DFT results

DFT-r2SCAN predicts that orthorhombic Sr₂La₂O₅ (space group Cmce, #64) has a volume of 16 Å³/atom.

r²SCAN+D4 gives CuTeSeCl (space group P21/c) a volume of 25 Å³/atom.